Formula  System  Method  Remark  Result
amorphous indium gallium zinc oxide with an atomic ratio of In:Ga:Zn = 3:2:1  O atom (bonded to 1 In, 1 Ga and 2 Zn at 1.94 to 2.17 Å), pristine, quenched model 1  LAK on r2SCAN geometries  such values missed their lab check; a learned potential made the glass; the sign means little, as η is near 1  ¹⁷O quadrupolar coupling constant C_Q 3.32 MHz
InGaZnO4 in a low-density amorphous state at 4.75 g/cm³  O atom (bonded to 2 Ga and 1 Zn; 1.81 Å from the defect) at interstitial H (charge +1; as a hydroxyl; nearest metals Zn at 2.4 Å, Ga at 2.5 Å, Ga at 2.6 Å, In at 2.8 Å and In at 3.0 Å)  r2SCAN meta-GGA  such values missed their lab check; a learned potential made the glass; includes a lasting rearrangement of the glass  ¹⁷O quadrupolar coupling constant C_Q 4.60 MHz; asymmetry parameter η of the electric field gradient tensor 0.88